DFT results

formula & space group & theory & remark & result \\
\hline
hexagonal Cd3Na2KP3 & P63/mcm, hexagonal & r²SCAN & - & formation energy -0.41 eV/atom \\
tetragonal MnPaSi3 & I4mm, tetragonal & r²SCAN & the magnetic order is undecided & max. atomic moment 0.35 μB; magnetization 0.00 T; absolute spin polarisation at the Fermi level 0.0 %; energy gain of the FM state over the most stable alternative spin configuration -2 meV per magnetic atom \\
monoclinic BiPb3Cs3 & Cm, monoclinic & r²SCAN & - & formation energy -0.40 eV/atom \\
tetragonal SrRaSF2 & P4/nmm, tetragonal & HSE06 & - & calculated minimum vertical gap between the valence and conduction bands 3.82 eV \\
orthorhombic ReSnF8 & Cmmm, orthorhombic & r²SCAN & - & max. atomic moment 1.40 μB; magnetization 0.00 T; energy gain of the FM state over the most stable alternative spin configuration -1.4 meV per magnetic atom \\
rhombohedral TaRbSe3 & R3m, rhombohedral & r2SCAN+rVV10 & - & volumetric mass density 5.95 g cm⁻³; E_hull (compound itself excluded from the hull) 56 meV per atom; cohesive energy 4.53 eV/atom \\
full-Heusler Pd2DySb & - & PBE & - & volumetric mass density 10.43 g cm⁻³; E_hull (compound itself excluded from the hull) 81 meV per atom; density of states at the Fermi energy 0.32 per eV per atom \\
rhombohedral Be2EuLi2Si2 & R-3m, rhombohedral & r2SCAN+rVV10 & - & volumetric mass density 3.53 g cm⁻³; E_hull (compound itself excluded from the hull) 34 meV per atom; cohesive energy 3.63 eV/atom; density of states at the Fermi energy 0.53 per eV per atom \\
VO & Cmcm & r2SCAN+U & - & max. atomic moment 2.15 μB; magnetization 0.00 T; energy gain of the FM state over the most stable alternative spin configuration -423.3 meV per magnetic atom \\
cubic Rb3SbS4 & I-43m, cubic & r²SCAN & - & volumetric mass density 3.21 g cm⁻³; E_hull (compound itself excluded from the hull) 24 meV per atom; cohesive energy 3.13 eV/atom \\
LiV2O5 & Cm & r2SCAN+U & - & volumetric mass density 3.23 g cm⁻³; E_hull (compound itself excluded from the hull) 66 meV per atom \\
rhombohedral GaSr2SbO6 & R-3, rhombohedral & r²SCAN & - & formation energy -2.47 eV/atom \\